We ran DFT-LDA on an AbA-BcB-CbC-stacked MoS2/WS2/MoS2 heterotrilayer (bottom layer first) (sites lettered from the bottom, anions in capitals, strained to a common lattice) (remark: not checked against measurements) and found that its spacing between the facing atomic planes of layers 1 and 2 (from the bottom) is 2.921 Å and its spacing between the facing atomic planes of layers 2 and 3 (from the bottom) is 2.934 Å.

We ran r2SCAN+rVV10 on HBr* on rutile SnO2(110) fluorinated with 4.7 on-top and 4.7 bridging F per nm² (coverage 0.78 per nm², intact) and found that its deformation energy of the surface is 0.02 eV, its deformation energy of the adsorbate is 0.00 eV, its interaction energy of the deformed adsorbate and surface is -0.36 eV, its nonlocal dispersion term of the adsorption energy is -0.14 eV, its zero-point energy change on adsorption is 0.03 eV and its highest harmonic wavenumber of the adsorbate is 2511 cm-1.